Simulation summary

Crystal & Space group & Functional & Computed min. direct gap [eV] \\
\hline
Cs$_2$Al$_2$SO$_3$ & #166 & PBE0@PBE & 5.483 \\